Computed values

Task: estimate the r2SCAN+U result for KCo(HCO2)3 (P6322).
Answer: calculated bandgap energy 3.85 eV

Q: What does r2SCAN give for KNpTaO6 (Imma)?
A: The calculated bandgap energy is 1.92 eV.

Task: estimate the HSE06 result for orthorhombic OsPuH<sub>5</sub> (Cmcm).
Answer: calculated bandgap energy 2.31 eV

Q: What does r2SCAN give for orthorhombic Ge<sub>3</sub>O<sub>4</sub> (Pbam)?
A: The calculated bandgap energy is 1.88 eV.

Task: estimate the HSE06 result for Cu2CoB2O6 (P21/c).
Answer: calculated bandgap energy 3.11 eV

Task: estimate the r2SCAN+U+rVV10 result for CsRbMn2Br6 (C2/c).
Answer: calculated bandgap energy 4.19 eV

Q: What does r2SCAN+U give for tetragonal CrGaSbO<sub>6</sub> (P4<sub>2</sub>nm)?
A: The calculated bandgap energy is 0.84 eV.

Q: What does HSE06 give for monoclinic BaMo<sub>2</sub>O<sub>14</sub>P<sub>3</sub> (Cc)?
A: The calculated bandgap energy is 1.75 eV.

Q: What does HSE06 give for monoclinic OsNa<sub>4</sub>N<sub>3</sub> (Cc)?
A: The calculated bandgap energy is 1.75 eV.

Q: What does HSE06 give for triclinic C<sub>13</sub>H<sub>15</sub>BrNO<sub>5</sub>Re (P-1)?
A: The calculated bandgap energy is 3.85 eV.

Task: estimate the HSE06 result for monoclinic Mg<sub>2</sub>Sb (C2/m).
Answer: calculated bandgap energy 0.00 eV

Task: estimate the GW (G0W0@r2SCAN) result for Sr3Ga3N5 (P-1).
Answer: calculated bandgap energy 2.76 eV

Task: estimate the HSE06 result for hexagonal Zn<sub>3</sub>CsF<sub>9</sub> (P6/mmm).
Answer: calculated bandgap energy 0.00 eV

Q: What does HSE06 give for triclinic Al<sub>2</sub>HgTeSe<sub>3</sub> (P1)?
A: The calculated bandgap energy is 2.18 eV.

Task: estimate the HSE06 result for TaClF8 (Pcca).
Answer: calculated bandgap energy 5.61 eV

Task: estimate the HSE06 result for rhombohedral Bi<sub>2</sub>Au<sub>3</sub>K<sub>3</sub> (R-3m).
Answer: calculated bandgap energy 1.20 eV

Q: What does HSE06 give for tetragonal PdBaTe (I4<sub>1</sub>md)?
A: The calculated bandgap energy is 1.07 eV.

Task: estimate the HSE06 result for Cs4AuBrF2 (I4/mmm).
Answer: calculated bandgap energy 3.54 eV

Task: estimate the HSE06 result for orthorhombic PtMg<sub>2</sub>O<sub>4</sub> (Imma).
Answer: calculated bandgap energy 2.90 eV

Q: What does r2SCAN give for orthorhombic HfMnKS<sub>3</sub> (Cmcm)?
A: The calculated bandgap energy is 0.00 eV.

Q: What does HSE06 give for monoclinic ScRaNaSi<sub>2</sub>O<sub>7</sub> (P2<sub>1</sub>/m)?
A: The calculated bandgap energy is 6.21 eV.

Q: What does GW (G0W0@r2SCAN) give for triclinic BaSc<sub>2</sub>P<sub>4</sub>O<sub>14</sub> (P-1)?
A: The calculated bandgap energy is 8.74 eV.

Task: estimate the HSE06 result for monoclinic Ru<sub>2</sub>LiKO<sub>8</sub> (C2/m).
Answer: calculated bandgap energy 1.05 eV

Task: estimate the HSE06 result for monoclinic KRhS<sub>2</sub>O<sub>8</sub> (C2/m).
Answer: calculated bandgap energy 3.46 eV

Task: estimate the HSE06 result for monoclinic ZnLiCsCl<sub>4</sub> (P2<sub>1</sub>/m).
Answer: calculated bandgap energy 5.85 eV

Q: What does HSE06 give for monoclinic C<sub>12</sub>H<sub>22</sub>CaO<sub>14</sub> (C2)?
A: The calculated bandgap energy is 6.61 eV.

Task: estimate the HSE06 result for orthorhombic TiAlYO<sub>5</sub> (Pbam).
Answer: calculated bandgap energy 5.21 eV

Q: What does HSE06 give for calcite-type SrCO<sub>3</sub>?
A: The calculated bandgap energy is 6.56 eV.

Q: What does HSE06 give for orthorhombic PdCs<sub>2</sub>H<sub>2</sub> (Pnnm)?
A: The calculated bandgap energy is 2.30 eV.

Q: What does HSE06 give for tetragonal InRb<sub>4</sub>AsCl<sub>12</sub> (P4/mmm)?
A: The calculated bandgap energy is 1.58 eV.

Task: estimate the HSE06 result for Ba3Yb2O5Te (P4/mmm).
Answer: calculated bandgap energy 3.01 eV

Q: What does HSE06 give for triclinic C<sub>13</sub>H<sub>10</sub>BrN<sub>5</sub>O<sub>8</sub> (P1)?
A: The calculated bandgap energy is 2.81 eV.